{"compound": "MoV5", "space_group": "Cmmm", "method": "HSE06", "theoretical band gap [eV]": 0.0}
{"compound": "Br4FrK3", "space_group": "Cmmm", "system": "at the lattice parameters of FrRb3Br4", "method": "HSE06", "theoretical band gap [eV]": 5.0}
{"compound": "LuNbO4", "space_group": "C2/m", "method": "HSE12", "theoretical band gap [eV]": 5.4}
{"compound": "AuNa3O", "space_group": "Pm-3m", "system": "+1% (001) biaxial strain", "method": "SCAN", "theoretical band gap [eV]": 1.3}